Ba3Ag2Zn2Sb4 [P-3m1, no. 164] by r2SCAN+rVV10 => intensity reflection coefficient at 450 nm 44 %, intensity reflection coefficient at 550 nm 47 %, intensity reflection coefficient at 633 nm 48 %, intensity reflection coefficient at 650 nm 48 %
YbMoO4Cl [P-1, no. 2] by r2SCAN shifted to the HSE06 gap => threshold energy for direct absorption of 1 per micrometer 3.58 eV, calculated absorption edge offset above Eg 0.05 eV, threshold energy for direct absorption of 10 per micrometer 3.64 eV, direct absorption coefficient at 589 nm 0.00 per μm, η_max of an ideal 0.5 μm thick solar cell (direct transitions only) 0.9 %
C11H16BrClNOPt [P-1, no. 2] by r2SCAN with spin–orbit coupling => valence-band spin-splitting energy 0.00 meV, spin-splitting parameter α of the valence band 0.00 eV Å, conduction-band spin splitting Δc 0.00 meV, conduction band spin splitting parameter αc 0.00 eV Å
Mg4Pt15Al [P4/mmm, no. 123] by DFT (r2SCAN) => imaginary dielectric function ε2 (interband only) at 3 eV 12, imaginary dielectric function ε2 (interband only) at 5 eV 5.8
La5Au4Zn [P4/mmm, no. 123] by DFT (r2SCAN) => σ_abs/V for a small spherical nanoparticle in water at λ = 400–700 nm 31 μm²/μm³, σ_abs/V for a small spherical nanoparticle in water at λ = 700–1350 nm 6.4 μm²/μm³
PbAuF4 [P-1] by r2SCAN+rVV10 => lead electric field gradient (Vzz) -16.4 ×10²¹ V/m², quadrupole asymmetry parameter for lead 0.75
BaCo2Ga9 [P6/mmm, no. 191] by DFT (r2SCAN) => intensity reflection coefficient at 450 nm 57 %, intensity reflection coefficient at 550 nm 61 %, intensity reflection coefficient at 633 nm 63 %, intensity reflection coefficient at 650 nm 63 %
La2NiGaSi2 [Imm2, no. 44] by DFT (r2SCAN) => elastic constant C44 57.6 GPa, elastic constant C55 37.8 GPa, elastic constant C66 56.6 GPa